| compound | system | method | remark | initial-state ΔBE(O 1s) vs. the O mean in the defect-free film [eV] | O 1s binding energy shift in the initial-state approximation, relative to the same atom without the defect [eV] |
|---|---|---|---|---|---|
| amorphous InGaZnO4 (cooled at 270 K/ps) | O atom (bonded to 1 In, 1 Ga and 2 Zn; to 2 In and 2 Zn without the defect; 3.47 Å from the defect) at an O vacancy holding one H (charge +1; as H on metal; the missing O was bonded to 1 In, 1 Ga and 2 Zn; nearest metals Ga at 1.9 Å, Zn at 2.0 Å, In at 2.1 Å, Zn at 2.6 Å and Ga at 3.5 Å) | r²SCAN | not checked against measurements; a learned potential made the glass; without the cell's charged background, about 0.2 eV higher per unit of positive charge; with the core hole its sign may differ | 0.11 | 0.39 |